Task: estimate the transition-state theory on r2SCAN+rVV10 result for the reaction In-O-H* + SiCl4 → In-O-SiCl3* + HCl (next cycle's ligand exchange; following O-H* + InMe3 → O-InMe2* + CH4 and then O-InMe2* + H2O → O-InMe(OH)* + CH4 and then O-InMe(OH)* + H2O → O-In(OH)2* + CH4; the grafted In is bonded to one O and one OH of the surface) on SiO₂(101) (α-cristobalite, 4.9 single silanols/nm²) (A_cell = 1.63 nm²) (remark: this method missed its lab check on barriers; a lower path may exist; other bonds change too; the starting surface has a lower form).
Answer: log10 of the rate constant of crossing the barrier from an intermediate in s⁻¹, 300 °C 3.0 and log10 of the rate constant of crossing the barrier from an intermediate in s⁻¹, 400 °C 4.4

Task: estimate the transition-state theory on RPBE//r2SCAN+rVV10 result for the etch step (*Si)(*SiH)SiF2 + HF(g) + HF(g) → (*Si)SiF3 + *SiH2 + HF(g) (HF breaking the Si-Si chain bond, with a second HF as the proton's relay; once the site has reacted with 1 HF) on Si(110) surface with each topmost Si atom bonded to one H atom (A_cell = 1.25 nm²) (remark: r2SCAN+rVV10 missed its lab check on barriers; a lower path may exist; other bonds change too).
Answer: log10(k/s⁻¹) for barrier crossing from the adsorbed state at 25 °C -17.1